With DD-RSH-CAM, we obtain for Si on S's site in Ge4Se3S (P-1) (an ordered alloy) (remark: this charge state isn't settled) a shortest Si–Se separation, defect charge +2 of 2.41 angstrom, an off-centre displacement of the Si atom at charge +2 of 0.91 angstrom, a shortest Si–Se separation, defect charge +1 of 2.44 angstrom, an off-centre displacement of the Si atom at charge +1 of 0.75 angstrom, a shortest Si–Ge separation, defect charge 0 of 2.46 angstrom and an off-centre displacement of the Si atom at charge 0 of 0.60 angstrom.